Simulation summary

DFT (r2SCAN) run on Er4YAl15 (R-3m) finished: rate of change of the top mode's frequency with pressure = 5.2 cm-1/GPa, Grüneisen parameter of the highest-frequency mode = 1.39, lowest mode Grüneisen parameter γ_i, excluding modes below 50 cm-1 = 1.1, modulus of volume elasticity = 82 GPa
DFT (r2SCAN) run on half-Heusler YNiBi finished: rate of change of the top mode's frequency with pressure = 4.0 cm-1/GPa, Grüneisen parameter of the highest-frequency mode = 1.93, lowest mode Grüneisen parameter γ_i, excluding modes below 50 cm-1 = 1.9, modulus of volume elasticity = 88 GPa
DFT (r2SCAN) run on YCr2Al20 (Fd-3m) finished: rate of change of the top mode's frequency with pressure = 7.0 cm-1/GPa, Grüneisen parameter of the highest-frequency mode = 1.55, lowest mode Grüneisen parameter γ_i, excluding modes below 50 cm-1 = 0.6, modulus of volume elasticity = 93 GPa
DFT (r2SCAN) run on HfCuSiAs (P4/nmm) finished: rate of change of the top mode's frequency with pressure = 3.3 cm-1/GPa, Grüneisen parameter of the highest-frequency mode = 1.39, lowest mode Grüneisen parameter γ_i, excluding modes below 50 cm-1 = 1.01, modulus of volume elasticity = 134 GPa